Computed values

We ran PBEsol on HfTi2GeO8 [Imm2] and found that its volume is 10.6 Å^3/atom.

When BaSrBiTaO6 [Cm] is calculated with MACE-MPA-0 (machine-learned potential), the volume is 15.8 Å^3/atom.